First-principles data

amorphous 80ZrO<sub>2</sub>-20HfO<sub>2</sub> (mol%) by r2SCAN with HSE06's shift (remark: a learned potential made the glass) -> calculated Tauc optical gap 5.14 eV, refractive index at 633 nm 2.178
amorphous 72.8ZrO<sub>2</sub>-15.6Ta<sub>2</sub>O<sub>5</sub>-11.6HfO<sub>2</sub> (mol%) by r2SCAN+rVV10 (remark: a learned potential made the glass) -> mass density 6.747 g cm⁻³, elastic modulus 140 GPa, mean coordination of the cations 6.47, average bond length 2.100 Å, formation energy -3.49 eV/atom
a-Si<sub>62</sub>C<sub>38</sub> (2.631 g/cc) by r2SCAN+rVV10 (remark: a learned potential made the glass) -> elastic modulus 214 GPa, average bond length 2.032 Å, formation energy 0.225 eV/atom, P -5.8 GPa
a-Al<sub>0.51</sub>Mg<sub>0.29</sub>Y<sub>0.2</sub>O<sub>0.936</sub>N<sub>0.28</sub> by r2SCAN with HSE06's shift (remark: a learned potential made the glass) -> calculated Tauc optical gap 4.31 eV, refractive index at 633 nm 1.854